half-Heusler LiZnN / r2SCAN+rVV10 / bulk modulus: 132 GPa
TiWC₂ (No. 194) / r2SCAN / bulk modulus: 333 GPa
AgInGeSe₂S₂ (No. 5) / r2SCAN / bulk modulus: 32 GPa
Na₂H₃IO₆ (No. 146) / r2SCAN+rVV10 / bulk modulus: 49 GPa